DFT results

| Formula | Space group | Case | Functional | Remark | Result |
|---|---|---|---|---|---|
| Rh in place of one Mo atom in the top plane of the Mo(110) surface | - | - | rev-vdW-DF2 | - | Rh height above the topmost atoms of the clean surface -0.07 angstrom; deviation of the rhodium atom from the regular lattice position 0.07 angstrom; distance between Rh and the closest Mo atom 2.64 angstrom; atoms-in-molecules (AIM) charge of rhodium -0.83 e; maximal displacement magnitude among host atoms 0.07 angstrom |
| N on O's site in amorphous InGaZnO4 (cooled at 3 K/ps) | - | at an O site originally bonded to Zn at 1.98 Å, In at 2.15 Å, In at 2.17 Å, In at 2.19 Å | DD-PBE0 | a learned potential made the glass; not checked against measurements, and a related check on crystals missed; one site in one model | (−1/+1) defect level below the bottom of the conduction band 1.39 eV; (−1/+1) defect level above the top of the valence band 2.19 eV |
| cubic diamond (C) | - | substitutional Ru (Ru(C)), zero net charge | r2SCAN + T-matrix and Boltzmann transport | this method missed its lab check | number density of defects degrading the 300 K lattice thermal conductivity by 10% 1.4e+18 cm⁻³; number density of defects degrading the 300 K lattice thermal conductivity by 50% 2.2e+19 cm⁻³ |
| bare cubic TaN(100), distorted | - | HfI4 adsorbed, cell footprint 1.54 nm², gas pressure set to 10 Pa | transition-state theory on rev-vdW-DF2//r2SCAN+rVV10 | not checked against measurements; a structure isn't fully relaxed; its electronic state is in doubt; the ideal slab's distortion is peculiar to this cell | log10 of the fractional coverage of physisorbed or chemisorbed intact molecules in equilibrium with the gas at 250 °C, not counting reactions 0.0 |
| wurtzite-type GaN(0001) capacitor with N-terminated ZrN(111) electrodes at zero bias | - | 8 cation layers, rock-salt ZrN strained to match the film, abrupt interfaces, single domain, layers numbered along the polarization direction | r2SCAN+rVV10 | not checked against measurements | average Bader charge of the cations in cation plane 1 1.60 e; average Bader charge of the cations in cation plane 2 1.60 e; average Bader charge of the cations in cation plane 3 1.62 e; average Bader charge of the cations in cation plane 4 1.62 e; average Bader charge of the cations in cation plane 5 1.62 e; average Bader charge of the cations in cation plane 6 1.62 e |
| SiO₂ on the polar planes of SiC (4H polytype, model 4) | - | C atom (bonded to 1 C at 1.64 Å and 3 Si at 1.91 to 1.93 Å; 1.3 Å into the 4H-SiC from the interface at the Si face (0001) of 4H-SiC) in a stack | PBEsol ΔSCF on HSE06 geometries | atoms' shifts narrowly missed their lab check; one small model of the interface | C 1s binding energy shift relative to the average inside the 4H-SiC 0.69 eV; C 1s core-level shift in the initial-state approximation with respect to the average line inside the 4H-SiC 0.59 eV; C 1s final-state shift vs. the mean BE inside the 4H-SiC 0.10 eV |
| a-SiO₂ with OH coverage of 4.1 nm⁻² | - | C atom (in C16H41HfN4; bonded to 3 H and C; C-C 1.53 Å; one of 7 alike) of reacted Hf(NEt2)4 (turned into C16H41HfN4 (with H from the slab, on O)), adsorbed at a surface density of 0.34 × 10¹⁴ per cm² | r2SCAN+rVV10 | one small patch, and a learned potential made the glass; the surface is metastable, as it has a lower form; other products may be lower | C–H bond length 1.09 angstrom; height z (z = 0 at the top heavy atom of the adsorbate-free surface) 3.2 angstrom |
| reaction Zn(C2H5)(acac)* → Zn(acac)* + C2H5* on Cu(111) | - | acac: acetylacetonate | RPBE//rev-vdW-DF2 | the top lies below the separated reactants or products | TS energy vs. gas-phase reactant 0.53 eV |
| pristine Ru(0001) | - | reaction C2H3O2* + H2O → AcOH + OH* at a full inhibitor layer of acetic acid (bound by AcOH → C2H3O2* + ½ H2; 7.6 per nm²), lateral cell area: 1.57 nm² | r2SCAN+rVV10 | - | QTAIM charge of the reacting H atom at the transition state 0.66 e |
| vicinal 4H-SiC(0001) surface with bilayer steps and H termination | - | reaction CH4(g) + H* → CH3* + H2(g) (exchange with a surface group; the two bonds swap partners) at a surface C atom at a step's edge, 2.62 nm² slab cell | r2SCAN+rVV10 | not checked against measurements | energy of adsorption before reaction, with negative values for bound states -0.14 eV; reaction energy with both reactants and products at infinite separation 1.23 eV |
| Si(110), with one H on each top Si atom | - | band of the symmetric C-H stretch of CH3 bonded to Si (3 modes per cell) at the reacting site after the step Si-H* + SiMe3(NMe2) → Si-SiMe3* + HNMe2, 1.3 nm² cell | GGA-PBEsol | the product may have lower forms | mean length of the bonds involved in the stretch 1.104 angstrom |
| reaction Rh(C2H4)2(acac)(g) + 9/2 CH3CH(CH3)OH(g) → Rh(s) + Hacac(g) + 9/2 CH3C(CH3)O(g) + 4 CH4(g) | - | Hacac: acetylacetone (enol), acac: acetylacetonate | RPBE//rev-vdW-DF2 | this method missed its lab check, putting depositions too far uphill | ΔE_rxn (electronic) -2.51 eV; Gibbs free energy of reaction at 200 °C and 1 bar partial pressure of each gas -6.14 eV; Gibbs free energy of reaction at 300 °C and 1 bar partial pressure of each gas -6.78 eV; Gibbs free energy of reaction at 400 °C and 1 bar partial pressure of each gas -7.43 eV |
| monoclinic HfO₂ | - | vacancy–Sn complex (V(O)–Sn(Hf)), charge -1, spin 1/2, on the O site with 3 Hf at a mean 2.08 Å, about C1 symmetry, nucleus: Hf with 6 O at 2.03 to 2.24 Å, 3.0 Å from the atom with the most spin | HSE | the isotropic part lacks core polarization | isotropic component of the ¹⁷⁷Hf hyperfine tensor 52.1 MHz; ¹⁷⁷Hf anisotropic hyperfine parameter b (A∥ = a + 2b) 7.68 MHz |
| α-Al₂O₃ | #167 | vanadium on the Al site, charge state -1, 3 unpaired electrons, free-carrier scattering neglected, defect concentration 1 × 10²⁰ cm⁻³, directionally averaged | r2SCAN + T-matrix and Boltzmann transport | this method missed its lab check on dopants that give free carriers; the defect's scattering is probably a little low; leaves out scattering by the defect's spin or reorientation | kL (T = 200 K) 62.2 W/(m K); kL (T = 400 K) 24.6 W/(m K); kL (T = 600 K) 16.1 W/(m K) |
| gaseous ReBr3⁺ | - | quartet, cation of: rhenium tribromide | ωB97X-D3(BJ) | - | zero point energy (ZPE) 0.075 eV |
| two-atom system of uncharged H and Pd in free space | - | lowest-lying state found, central collision (b = 0), energy in the centre-of-mass frame | scalar-relativistic CCSD(T) | not checked against measurements | distance of closest approach at 1 eV 1.080 angstrom; distance of closest approach at 3 eV 1.010 angstrom; distance of closest approach at 10 eV 0.870 angstrom; distance of closest approach at 30 eV 0.700 angstrom; distance of closest approach at 100 eV 0.507 angstrom; distance of closest approach at 300 eV 0.3447 angstrom |
| gas-phase reaction ZnCl2(NHMe2) → ZnCl2 + HNMe2 | - | - | ωB97M-V//PBE0-D3(BJ) | not checked against measurements | bond dissociation enthalpy at 298 K 100.5 kJ/mol; reaction Gibbs free energy at 298 K and 1 bar 60 kJ/mol; reaction Gibbs free energy at 500 K and 1 bar 30 kJ/mol; reaction Gibbs free energy at 700 K and 1 bar 1 kJ/mol |
| reaction of adsorbed NH₂ with adsorbed O to form adsorbed NH and adsorbed OH on the Si-terminated (112) surface of WSi₂ in the tetragonal structure | - | - | optB88-vdW//rev-vdW-DF2 | not checked against measurements; the surface itself rearranges | reaction energy relative to isolated adsorbed species, without coadsorbate interactions 0.09 eV |
| dissociative attachment of a free electron to BeBr₂ (gas phase, products BeBr⁻ and Br) | - | - | CCSD(T)//ωB97X-D3(BJ) | not checked against measurements | 0 K thermochemical limit for the reaction 3.50 eV |
| electron-induced dipolar dissociation of gaseous MnI(CO)₂ into I⁻ and Mn(CO)₂⁺ | - | - | PBE0-D3(BJ)//ωB97X-D3(BJ) | not checked against measurements | 0 K thermochemical limit for the reaction 6.64 eV |
| orthorhombic antipolar HfO₂ (space group No. 61, Pbca) containing gallium on 12.5% and tantalum on 12.5% of its cation sites | - | zero stress, one Hf₂₄Ga₄Ta₄O₆₄ special quasirandom structure (SQS) | r2SCAN+rVV10 | not checked against measurements | shortest edge length of the pseudo-cubic unit cell 4.945 angstrom; second-longest pseudocubic lattice parameter 5.011 angstrom; longest edge of the pseudocubic cell 5.168 angstrom |
| isolated slab with 6 metal-atom layers built from bulk P42/nmc ZrO₂ in the (001) orientation | - | top and bottom surfaces each with 2 H₂O added per 26 Å², Miller indices of the 3.6 × 3.6 × 5.2 Å cell | LDA on r2SCAN+rVV10 geometries | not checked against measurements; the film left that phase as it relaxed, and what it became depends on the search | slab energy in excess of the bulk crystal and free H₂O at 0 K, divided by the total area of both surfaces -0.635 J/m²; relative energy (references: bulk monoclinic P21/c and free H₂O, 0 K) -115.9 meV per cation |
| Pt_5 cluster on the clean Ti-terminated TiN(111) surface | - | most stable configuration found, no reaction with the surface | GGA-PBEsol | the same calculation in r2SCAN+rVV10 missed its lab check; includes a change of the slab's own moment; a larger cell may hold a lower, longer shape; the slab's magnetism may be an artefact | energy released per atom when isolated adatoms aggregate into the cluster (positive if exothermic) 0.14 eV; ΔE for detaching one adatom to infinite separation on the surface 0.18 eV; per-atom energy with the bulk metal as zero -1.12 eV; E_3 + E_2 − EN (adsorbed clusters, N the total number of atoms) 0.31 eV |
| substitutional Ta at the Mo site in a freestanding 2H-MoS₂ monolayer under a tensile biaxial strain of 4% | - | - | HSE | not checked against measurements | E_form (neutral) relative to body-centered cubic Ta and Mo -0.96 eV |